First-principles data

Sr5MgS6 (space group No. 12) by PBEsol (remark: without LO-TO splitting) -> top optical phonon 260 cm-1
Zn3SiGe2P6 (space group No. 5) by r2SCAN+SOC -> volume 19.5 Å³/atom
GaAl2P2Sb (space group No. 119) by PET-OMat-S (machine-learned potential) (remark: without LO-TO splitting) -> top optical phonon 393 cm-1
BaPdZn2 (space group No. 166) by r2SCAN+SOC -> energy of formation -0.46 eV/atom
gold(III) phosphate (AuPO4) (space group No. 82) by HSE06 -> volume 12.7 Å³/atom
YZnNiGe2 (space group No. 119) by OFR2 -> density of states within about 0.2 eV of the Fermi level 0.233 states/eV per atom
SrPtSn2Si (space group No. 107) by PET-OMat-S (machine-learned potential) -> shear modulus (Hill average) 26.08 GPa, Young's modulus (Hill average) 69.43 GPa, elastic constant C11 94.40 GPa, elastic constant C12 50.45 GPa, elastic constant C13 57.45 GPa, elastic constant C33 97.22 GPa
Pt3PdSi2 (space group No. 21) by LDA (VWN) -> density of states within about 0.2 eV of the Fermi level 0.303 states/eV per atom
Zr2Zn3Si (space group Pmm2), on the lattice of Zr2Zn3Ga by r2SCAN (remark: without LO-TO splitting) -> top optical phonon 325 cm-1
PdTe3Se2 (space group P2/m) by PET-OMAD-S (machine-learned potential) -> shear modulus (Hill average) 19.28 GPa, Young's modulus (Hill average) 50.39 GPa, highest zone-centre vibration of the computed cell 199.3 cm⁻¹, Poisson's ratio (Hill average) 0.307, longitudinal speed of sound in a polycrystal 3.166 km/s, transverse speed of sound in a polycrystal 1.671 km/s
BaMg2S3 (space group No. 71) by HSEsol -> calculated smallest direct gap 3.211 eV
Fe6AlGe (space group No. 123) by PBEsol -> lowest optical phonon at the zone centre (negative if imaginary) 157.0 cm⁻¹
W6PtGa (space group No. 200) by HSE06 (remark: doubtful) -> density of states within about 0.2 eV of the Fermi level 0.274 states/eV per atom
LiCa4B3N6 (space group No. 229), on the lattice of LiSr4B3N6 by HSE06 -> calculated smallest direct gap 3.512 eV
CdHfN2 (space group No. 156) by PBEsol (remark: without LO-TO splitting) -> top optical phonon 654 cm-1
indium monobismuthide (InBi) (space group No. 129) by HSE06 -> lowest optical phonon at the zone centre (negative if imaginary) 41.42 cm⁻¹